DFT results

* Wulff-shaped particle of zinc blende (F-43m) GaN, Δμ$_w$ = -1.0 eV relative to an isolated H2O molecule at 0 K, surface and bulk energies only: LDA on r2SCAN+rVV10 geometries (remark: the same calculation in r2SCAN+rVV10 missed its lab check) equivalent sphere diameter below which it is more stable than the wurtzite (P63mc) phase (at that phase's density) 7.6 nm
* a Wulff-shaped particle of rock salt (Fm-3m) AlN, with water at a chemical potential of -1.5 eV from a free molecule's energy at 0 K, from bulk and surface energies alone: one-shot HSE06 on r2SCAN+rVV10 orbitals and geometries (remark: the same calculation in r2SCAN+rVV10 missed its lab check; rough under about 2 nm) equivalent sphere diameter below which it is more stable than the wurtzite (P63mc) phase (at that phase's density) 1.6 nm